Simulation summary

| Crystal | Symmetry | Case | Method | Result | observed |
|---|---|---|---|---|---|
| Tl2GaAlTe4 | #121 | - | HSE06 | calculated band gap 1.06 eV | - |
| ScFeAs | #62 | - | r2SCAN | net moment 0.68 μB/atom | - |
| iron sesquioxide (Fe2O3) | #58 | transition: Néel | PBE+U linear response | Curie-Weiss temperature by linear response -1265 K; magnon bandwidth by linear response 124 meV; magnon speed by linear response 42.4 km/s | Fe2O3 (hematite, R-3c): Curie-Weiss temperature = -2940 K |
| zirconium triiodide (ZrI3) | #15 | - | r2SCAN+D4 | energy of formation -1.09 eV/atom | ZrI3 (phase not stated): formation enthalpy = -397.48 kJ/mol (298 K) |